First-principles data

Formula	System	Method	Remark	Result
interstitial N at the metastable form of the coincidence interface of Al-terminated θ-CuAl2(001) with N-terminated WC-type TaN(0001)	solute coverage 1 atom per 1.08 nm², 3:15 coincidence cell, 15° rotation, TaN strained 0.1% and -3.7%	RPBE	the same calculation in r2SCAN missed its lab check; an idealized interface, with no sites tried inside the TaN; the clean interface may be only metastable; a lower structure may exist; the fracture surfaces are metastable; the conductor would break within itself first	ΔW_sep per solute atom (Rice-Wang), solute on the CuAl2 fracture surface, negative for embrittlement 0.06 eV
substitutional Sn on Co sites at the Σ11 (113)[1-10] symmetric tilt grain boundary of fluorite-type CoSi2	one solute per 0.94 nm² of boundary area	RPBE	not checked against measurements; the fracture surfaces are metastable	change in ideal work of separation per segregant atom, Rice-Wang thermodynamic model, segregant at its most favourable site on either fracture surface (negative if embrittling) -3.07 eV
B segregated at the Σ9 (221)[1-10] symmetric tilt grain boundary in fcc Ir	one solute per 0.89 nm² of boundary area	PBEsol	only its sign in r2SCAN was checked against measurements	change in ideal work of separation per segregant atom, Rice-Wang thermodynamic model, segregant at its most favourable site on either fracture surface (negative if embrittling) 0.17 eV
substitutional Cu on the Al site at the Σ3 (111)[1-10] symmetric tilt grain boundary of CsCl-type RuAl	one solute per 0.62 nm² of boundary area	RPBE	not checked against measurements; the fracture surfaces are metastable	change in ideal work of separation per segregant atom, Rice-Wang thermodynamic model, segregant at its most favourable site on either fracture surface (negative if embrittling) -0.31 eV
Si at the Σ5 (310)[001] symmetric tilt grain boundary in fcc Rh	one solute atom per 0.91 nm²	PBEsol	only its sign in r2SCAN was checked against measurements	change in ideal work of separation per segregant atom, Rice-Wang thermodynamic model, segregant at its most favourable site on either fracture surface (negative if embrittling) -0.45 eV
F solute at the Σ9(114)[1-10] STGB in bcc W	one solute per 0.85 nm² of boundary area	r2SCAN	only its sign was checked against measurements	change in ideal work of separation per segregant atom, Rice-Wang thermodynamic model, segregant at its most favourable site on either fracture surface (negative if embrittling) -3.82 eV; ΔW_sep (solute at its lowest-energy fracture-surface site) -0.72 J/m2
Al substituting for Ni at the (011) twin boundary in MnP-type NiSi	one solute atom per 0.66 nm²	PBEsol	not checked against measurements	change in ideal work of separation per segregant atom, Rice-Wang thermodynamic model, segregant at its most favourable site on either fracture surface (negative if embrittling) -0.86 eV
Si-site W at the symmetric tilt grain boundary with (112) boundary plane and [1-10] tilt axis in C11b MoSi2	one solute per 0.82 nm² of boundary area	PBEsol	not checked against measurements	change in ideal work of separation per segregant atom, Rice-Wang thermodynamic model, segregant at its most favourable site on either fracture surface (negative if embrittling) 0.17 eV
Ta at the Σ11 (113)[1-10] STGB in bcc Mo	one solute per 0.99 nm² of boundary area	RPBE	only its sign in r2SCAN was checked against measurements	change in ideal work of separation per segregant atom, Rice-Wang thermodynamic model, segregant at its most favourable site on either fracture surface (negative if embrittling) 0.46 eV
Ni at the Mo(110)/TiN(111) coincidence interface with Ti-terminated TiN	solute coverage 1 atom per 0.98 nm², 14:13 coincidence cell, 0.8° rotation, TiN strained 0.2% and -2.7%	RPBE	the same calculation in r2SCAN missed its lab check; an idealized interface, with no sites tried inside the TiN	solute-induced change in the work of separation per solute atom in the Rice-Wang model, solute on the Mo side after fracture (negative = embrittling) -0.40 eV
nitrogen at the Σ13 (510)[001] symmetric tilt boundary of face-centered cubic Cu	one solute per 0.98 nm² of boundary area	PBEsol	only its sign in r2SCAN was checked against measurements	effect of solute on work of separation, per solute atom, Rice-Wang (positive = cohesion-enhancing, negative = embrittling), without solute rearrangement to other surface sites -0.53 eV
Cl at the coincidence-site-lattice interface Cu(111)/bcc Ta(110)	one impurity atom per 0.78 nm², near-coincidence match of 14:10 surface cells, in-plane rotation 10.2°, misfit accommodated by straining the tantalum 3.1% and -2.7%	PBEsol	the same calculation in r2SCAN missed its lab check; an idealized interface, with no sites tried inside the Ta; the conductor would break within itself first	solute-induced change in the work of separation per solute atom in the Rice-Wang model, solute on the Cu side after fracture (negative = embrittling) -2.55 eV